Simulation summary

Q: What does r²SCAN+rVV10 give for Na4LiPa3Se8 in R-3m?
A: The Pa-site μ_spin magnitude (incl. SOC) is 1.01 μ_B and the net spin moment μ_S from a spin-orbit calculation is 3.78 μB per formula unit.

Q: What does DFT-r2SCAN give for Sc3Cu2Zn3 in P-62m?
A: The cell volume per atom is 17.1 A^3/atom.